a-In–Ga–Zn–O with cation ratio In:Ga:Zn = 3:2:1, In atom (neighbours O at 2.12, 2.15, 2.21 and 2.28 Å; H at 1.73 Å; nearest metal In at 3.28 Å; 1.73 Å from the defect) at interstitial H (charge -1; as H on metal; nearest metals In at 1.7 Å, Zn at 2.8 Å, In at 3.1 Å, Ga at 3.2 Å and Ga at 3.2 Å) by HSE06 on r2SCAN geometries (remark: such values missed their lab check, which had only other elements; a learned potential made the glass; usually not the lowest form at this charge; the sign means little, as η is near 1) → nuclear quadrupole interaction constant C_Q(¹¹⁵In) 496 MHz, asymmetry parameter η of the electric field gradient tensor 0.94